Within r2SCAN-D4//ωB97X-D3(BJ), gaseous CHFI2 (name: fluorodiiodomethane) (remark: not checked against measurements) is found to have an adiabatic ionization potential with rearrangement of the cation of 9.08 eV, an electron affinity (vertical) of 0.59 eV, an electron affinity (adiabatic) of 1.52 eV and a vertical detachment energy of the anion of 2.53 eV. Within ωB97X-D3(BJ), the gas-phase adduct of In(CH3)3 with HCOOH preceding protonolysis to In(HCOO)(CH3)2 and CH4 (2S+1 = 1) is found to have a ΔS(298 K, 1 bar) relative to separated reactants of -159.9 J/(mol K) and an overall charge on the first reactant's atoms by Hirshfeld (stockholder) partitioning of -0.12 e. An O atom (bonded to 4 In; 3.95 Å from the defect) at interstitial H (charge -1; as H on metal; nearest metals In at 1.9 Å, In at 2.0 Å, In at 2.8 Å, In at 2.8 Å and In at 3.3 Å) in a-In2O3 was studied in DFT-r2SCAN (remark: not checked against measurements; a learned potential made the glass; usually not the lowest form at this charge; without the cell's charged background, about 0.2 eV higher per unit of positive charge; with the core hole its sign may differ), where its initial-state O 1s binding energy relative to the average for oxygen in the defect-free film equals -0.20 eV and its change in the atom's initial-state O 1s binding energy on introducing the defect equals -0.06 eV. Within HSE06 on r2SCAN geometries, InGaZnO4 (R3m) with H on 2.78% of the O sites (1.4×10²¹ cm⁻³) (crystal with Ga and Zn in separate layers, periodic array of neutral dopants, site beside 1 Ga and 3 Zn, at the undoped r2SCAN lattice, site symmetry m, no spin-orbit coupling) (remark: this method missed its lab check) is found to have a Burstein–Moss shift of the undoped host at the same electron concentration in the rigid-band approximation of 1.341 eV, a Drude effective mass of the dopant-free host with as many conduction electrons, modelled with rigid bands of 0.455 mₑ and a ħω_p (unscreened, undoped host in the RBA, equal electron density) of 2.03 eV.